Calculated properties

Compound, Space group, Case, Functional, Remark, Result
SrPdP, P-6m2, "(11-20) surface, 10.2 Å film", r2SCAN+D3(BJ)-ATM+SOC, -, surface formation energy 1.3 J m⁻²
tetragonal RuLa₅Te₄, "I4/m, #87", -, HSE06 hybrid DFT, doubtful: it includes the strain energy of another functional's geometry, enthalpy of formation -1.5 eV atom⁻¹